Computed values

Q: What does DFT-r2SCAN give for CaFeIn₃O₄ (space group C2/m)?
A: The ρ is 6.46 g/cm^3, the signed distance to the hull of all other phases (positive above) is 84 meV atom⁻¹, the atomization energy per atom is 4.49 eV per atom and the total DOS at the Fermi energy is 0.13 per eV per atom.

In experiments on RbCoO2 (orthorhombic, Pbca), the density is 4.46 g/cm³ (powder, directly measured, not X-ray density).
Q: What does DFT-r2SCAN give for RbCoO₂ (space group Pna2₁)?
A: The ρ is 4.48 g/cm^3 and the atomization energy per atom is 4.21 eV per atom.

Q: What does r2SCAN+rVV10 give for Hf₃Te₅ (space group C2/m)?
A: The ρ is 7.18 g/cm^3, the signed distance to the hull of all other phases (positive above) is 55 meV atom⁻¹, the atomization energy per atom is 4.96 eV per atom and the total DOS at the Fermi energy is 0.48 per eV per atom.

Q: What does DFT-r2SCAN give for MoGa₄ (space group Cmmm)?
A: The ρ is 7.00 g/cm^3, the atomization energy per atom is 3.21 eV per atom and the total DOS at the Fermi energy is 0.414 per eV per atom.

Task: estimate the r2SCAN+rVV10 result for Ga₂MoO₆ (space group P2₁/c).
Answer: ρ 5.52 g/cm^3, signed distance to the hull of all other phases (positive above) 5 meV atom⁻¹ and atomization energy per atom 5.36 eV per atom

Q: What does DFT-r2SCAN give for MnTcO₃ (space group Pnma)?
A: The ρ is 6.27 g/cm^3, the signed distance to the hull of all other phases (positive above) is 36 meV atom⁻¹ and the atomization energy per atom is 5.37 eV per atom.

Q: What does DFT-r2SCAN give for Pb₂Ta₂O₇ (space group Cmc2₁)?
A: The ρ is 9.47 g/cm^3, the signed distance to the hull of all other phases (positive above) is 36 meV atom⁻¹ and the atomization energy per atom is 6.23 eV per atom.

Task: estimate the r2SCAN+U result for CaTi₂O₄ (space group Cmcm).
Answer: ρ 4.28 g/cm^3 and signed distance to the hull of all other phases (positive above) -65 meV atom⁻¹

Q: What does DFT-r2SCAN give for Li₆SeS₃ (space group R-3)?
A: The ρ is 1.98 g/cm^3, the signed distance to the hull of all other phases (positive above) is 112 meV atom⁻¹ and the atomization energy per atom is 3.33 eV per atom.

Q: What does DFT-r2SCAN give for CsCl-type RhZn?
A: The ρ is 10.50 g/cm^3, the atomization energy per atom is 3.89 eV per atom and the total DOS at the Fermi energy is 0.467 per eV per atom.

Q: What does r2SCAN+rVV10 give for Mn₂SiTe₄ (space group I-4)?
A: The ρ is 5.03 g/cm^3, the signed distance to the hull of all other phases (positive above) is 45 meV atom⁻¹ and the atomization energy per atom is 3.43 eV per atom.

Q: What does r2SCAN+rVV10 give for Pt₃Se₄ (space group R-3m) (no spin)?
A: The ρ is 10.70 g/cm^3, the atomization energy per atom is 4.55 eV per atom and the total DOS at the Fermi energy is 0.309 per eV per atom.

Q: What does r2SCAN+rVV10 give for Ag₂Ge₂RuS₅ (space group P1)?
A: The ρ is 5.27 g/cm^3, the signed distance to the hull of all other phases (positive above) is 77 meV atom⁻¹, the atomization energy per atom is 3.98 eV per atom and the total DOS at the Fermi energy is 0.08 per eV per atom.

Task: estimate the DFT-r2SCAN result for BaCoGaN₂ (space group P2₁).
Answer: ρ 5.50 g/cm^3, signed distance to the hull of all other phases (positive above) 187 meV atom⁻¹ and atomization energy per atom 4.24 eV per atom

Task: estimate the r2SCAN+U result for Mg₃VO₄ (space group R-3m).
Answer: ρ 4.12 g/cm^3 and signed distance to the hull of all other phases (positive above) 0 meV atom⁻¹

Task: estimate the r2SCAN+U result for Ni₂InGaO₅ (space group P-1).
Answer: ρ 6.57 g/cm^3

Q: What does DFT-r2SCAN give for TaZn (space group Pnma)?
A: The ρ is 13.03 g/cm^3, the signed distance to the hull of all other phases (positive above) is 124 meV atom⁻¹, the atomization energy per atom is 4.73 eV per atom and the total DOS at the Fermi energy is 0.61 per eV per atom.

Q: What does DFT-r2SCAN give for ZrNb₃Mn₄Si₄ (space group Pm)?
A: The ρ is 6.61 g/cm^3, the signed distance to the hull of all other phases (positive above) is 17 meV atom⁻¹, the atomization energy per atom is 5.35 eV per atom and the total DOS at the Fermi energy is 0.35 per eV per atom.

Task: estimate the DFT-r2SCAN result for RbLiS (space group P4/nmm).
Answer: ρ 2.92 g/cm^3, signed distance to the hull of all other phases (positive above) -28 meV atom⁻¹ and atomization energy per atom 3.14 eV per atom

Q: What does DFT-r2SCAN give for Ba₃SrO₃ (space group P4/nmm)?
A: The ρ is 4.70 g/cm^3, the signed distance to the hull of all other phases (positive above) is 41 meV atom⁻¹, the atomization energy per atom is 4.74 eV per atom and the total DOS at the Fermi energy is 0.18 per eV per atom.

Q: What does DFT-r2SCAN give for Fe5GeO8 (space group F-43m)?
A: The ρ is 5.44 g/cm^3, the signed distance to the hull of all other phases (positive above) is 30 meV atom⁻¹ and the atomization energy per atom is 5.16 eV per atom.

Task: estimate the DFT-r2SCAN result for Mg₃Cd₂O₅ (space group P2/m).
Answer: ρ 5.65 g/cm^3, signed distance to the hull of all other phases (positive above) 81 meV atom⁻¹, atomization energy per atom 4.35 eV per atom and total DOS at the Fermi energy 0.01 per eV per atom

Q: What does DFT-r2SCAN give for YCo₃Si (space group I-4m2)?
A: The ρ is 6.65 g/cm^3, the signed distance to the hull of all other phases (positive above) is 122 meV atom⁻¹, the atomization energy per atom is 4.91 eV per atom and the total DOS at the Fermi energy is 0.54 per eV per atom.

Q: What does DFT-r2SCAN give for YInW₂N₆ (space group C2) (no spin)?
A: The ρ is 7.65 g/cm^3, the atomization energy per atom is 5.77 eV per atom and the total DOS at the Fermi energy is 0.059 per eV per atom.